When the reaction O-H* + MoCl5 → O-MoCl4* + HCl at a full inhibitor layer of bis(dimethylamino)dimethylsilane (bound by SiMe2(NMe2)2 + H* → SiC4H12N* + C2H7N; 2.0 per nm²) on amorphous TiO2 with 4.1 OH per 100 Å² of surface (1.46 nm² slab cell, gas phase at 10 Pa) is calculated with transition-state theory on optB88-vdW//r2SCAN+rVV10 (remark: not checked against measurements; one patch of a glass that a learned potential made; the adsorbed precursor is ionized, so this holds only at about one per cell; with estimated vibrations), the log10 of net reaction events per site per second at 250 °C, disregarding competing reactions is 3.3, the log10 of net reaction events per site per second at 400 °C, disregarding competing reactions is 2.6 and the log10 of net reaction events per site per second at 550 °C, disregarding competing reactions is 2.1.
We ran r2SCAN+rVV10 on TbScO3 with the perovskite structure (sp. gr. Pnma, zero external stress) (remark: not checked against measurements) and found that its effective coordination number (ECoN) of Sc is 6, its largest scandium shift from the ideal position is 0.00 Å and its largest oxygen shift from the ideal position is 0.75 Å.
When the L12 Al3Sc(111) / 7 atomic planes of Ta-terminated rock-salt TaN(111) / L12 Al3Sc(111) junction (bottom-up layer order, 4:13:4 surface meshes in the common cell, largest strain 2.1%, in-plane misorientation of close-packed rows 14° between layers 1 and 2 and 14° between layers 2 and 3, twinned electrodes) is calculated with r2SCAN (remark: this method missed its lab check; an idealized interface), the adhesive work between TaN and the Al3Sc above it is 3.56 J m-2.
We ran PBEsol on polar orthorhombic (Pca21) HfO2 with Mg on 3.12% of the cation sites and compensating vacancies on 1.56% of the O sites (clamped to the polar phase's (111) plane at -3% biaxial strain, in its own lowest orientation, one quasi-random Hf31MgO63 cell) (remark: not checked against measurements) and found that its shortest pseudocubic lattice parameter is 4.973 Å, its second-longest pseudocubic lattice parameter is 5.007 Å and its longest edge of the pseudocubic cell is 5.154 Å.
We ran HSE06 ΔSCF on r2SCAN+rVV10 geometries on an I atom (no bond to the surface; accepting 3 H bonds from O) of reacted HI (split into I (with no bond to the surface) and H (on O)) on hydroxylated α-Al2O3(0001) surface with 15.3 bridging OH groups per nm² (adsorbate coverage of 0.73 per nm²) (remark: its lab check passed, but had no case like this; other products may be lower) and found that its I 3d5/2 BE (vs. E_vac of the adsorbate-free surface, one-point calibration to experiment) is 622.61 eV.
When wurtzite Al0.75Sc0.25N doped with 16.7% La on the cation sites ((0001) film with ε_xx = ε_yy = +3% in the film plane, one Al28Sc12La8N48 SQS supercell, all dipoles reversed together via the layered hexagonal structure) is calculated with LDA (remark: not checked against measurements), the polarisation switching barrier is 147.5 meV per formula unit, the end-point energy difference of the switching path (final minus initial) at fixed dopant arrangement is 3.2 meV per formula unit and the P_s along c (ΔP/2) is 84.8 μC/cm2.
We ran HSE06 on r2SCAN+rVV10 geometries on wurtzite-type GaN containing Zr at 12.5% of cation sites and charge-balancing cation vacancies at 4.17% of cation sites (zero stress, single Ga40Zr6N48 SQS, lowest-energy unconstrained switching path found, 48 f.u. reversed) and found that its calculated band-gap energy (at the transition state) is 2.88 eV.
We ran harmonic transition-state theory on r2SCAN+rVV10//rev-vdW-DF2 on the reaction CH3CHCH2* → CH2CHCH2* + H* on Al/Co-terminated CoAl(110) (remark: the same calculation in rev-vdW-DF2 missed its lab check on barriers; the slab's lower magnetic state isn't used) and found that its log10 of the forward rate constant in s⁻¹ at 200 °C is 8.3, its log10 of the forward rate constant in s⁻¹ at 300 °C is 9.2, its log10 of the forward rate constant in s⁻¹ at 400 °C is 9.8, its lg(k_rev/s⁻¹) at 300 °C, site-normalised, unit coverages is 6.0 and its log10 of the probability of reaction per surface impingement from the gas at 300 °C is 0.0.